We ran transition-state theory on HSE06-D3(BJ)//r²SCAN+rVV10 on the etch step (*O)3SiF + PF5(g) → (*O)2SiF2 + *OPF4 (PF5 breaking the Si-O back bond) on amorphous SiO2 with 4.1 OH per nm² (at the Si that starts bonded to F at 1.56, O at 1.61, O at 1.62 and O at 1.63 Å, whose 1.61 Å bond breaks, 1.45 nm² cell) (remark: r2SCAN+rVV10 missed its lab check on barriers; one patch of a glass that a learned potential made; one site of one small amorphous model; the surface is metastable, as it has a lower form) and found that its log10 of the rate of crossing the barrier in s⁻¹ (from the gas at 1 Torr, per free site, 25 °C) is -13.0, its log10 of the rate of crossing the barrier in s⁻¹ (from the gas at 1 Torr, per free site, 250 °C) is -7.6, its log10 of the rate of crossing the barrier in s⁻¹ (from the gas at 1 Torr, per free site, 600 °C) is -4.5, its log10 of the rate constant of crossing the barrier in s⁻¹ (from the adsorbed state, 25 °C) is -12.8, its log10 of the rate constant of crossing the barrier in s⁻¹ (from the adsorbed state, 250 °C) is -2.9 and its log10 of the rate constant of crossing the barrier in s⁻¹ (from the adsorbed state, 600 °C) is 2.4. When a Mo antisite on the Al site in Al8Mo3 (space group No. 12) (the 4i Al position, closest neighbor Al at 2.68 Å, β = 101°) is calculated with RPBE + dilute-defect thermodynamics (remark: not checked against measurements), the effective formation energy at low temperature (stoichiometric crystal) is 1.71 eV. We ran transition-state theory on optB88-vdW//r²SCAN+rVV10 on dichlorobis(cyclopentadienyl)hafnium adsorbed on bare Ru(0001) (1.01 nm² cell, gas at 10 Pa) (remark: not checked against measurements) and found that its log10 of the equilibrium fractional coverage by the intact molecule, ignoring reactions (250 °C) is -0.1. We ran PBEsol ΔSCF on r²SCAN+rVV10 geometries on a surface Ni atom (bonded to 3 Si, and to N of the adsorbate; level with the adsorbate-free surface's top heavy atom) beside intact adsorbed NO on bare Pnma-NiSi(010) (shortest cell edge along b) (adsorbed at a surface density of 0.89 × 10¹⁴ per cm²) (remark: its lab check passed, but had no case like this; the thin slab distorts; the surface is metastable, as it has a lower form; its calibration, in a metal, may not carry over; at best metastable, as a reacted form is lower) and found that its core-level Ni 2p3/2 binding energy (from the Fermi level, calibrated to one measured line) is 852.69 eV.